DFT results

| compound | symmetry | case | method | result |
|---|---|---|---|---|
| Ti2Co2Sb2H | P-42m | no spin | r²SCAN+rVV10 | volume 14.5 Å³/atom |
| HfSiAs | P4/nmm | - | DFT-r2SCAN | shear modulus 85 GPa; Young's modulus 210 GPa |
| monoclinic CdS$_2$ | P2$_1$/c, no. 14 | - | r²SCAN+rVV10 | volume 21.1 Å³/atom |
| ilmenite-type NiMnO3 | R-3 | (0001) surface, sites: 1 | RPA, on RPBE's structures | adsorption energy of OH in the RPA 0.87 eV |